First-principles data

Formula  Symmetry  Case  Theory  Remark  Surface formation energy [J/m2]
Nb5MoBiSb  Pmm2  (110) surface  r²SCAN  -  1.93
LiMnCoGe  F-43m, cubic  (100)-oriented surface  r²SCAN  -  1.48
SrCaSi  Pnma, orthorhombic  (101)-oriented surface  r²SCAN  -  0.75
Hf<sub>3</sub>Pd<sub>4</sub>P<sub>4</sub>  Pm, monoclinic  (111)-oriented surface  r²SCAN  -  1.44
AsF<sub>5</sub> (arsenic(V) fluoride)  I4/m, tetragonal  (110)-oriented surface  r2SCAN+rVV10  -  0.12
P<sub>3</sub>O<sub>7</sub>  Pnma, orthorhombic  (100)-oriented surface  r²SCAN  -  0.07
TaMn<sub>2</sub>Fe<sub>6</sub>  R-3, rhombohedral  (0001)-oriented surface  r²SCAN  -  2.35
MnP-type nickel monosilicide  Pnma, orthorhombic  (011)-oriented surface, no spin  r²SCAN  -  1.73
GaAlS3  Cc  (31-1) surface  r²SCAN  -  0.57
Cu<sub>3</sub>VO<sub>4</sub> (copper(I) orthovanadate)  C2/c, monoclinic  (10-1)-oriented surface  r²SCAN  -  0.44
HfZn<sub>3</sub>  I4/mmm, tetragonal  (211)-oriented surface  r²SCAN  perhaps lowered by a distortion  1.69
Co<sub>2</sub>TiSi  Pnma, orthorhombic  (210)-oriented surface  r²SCAN  -  2.04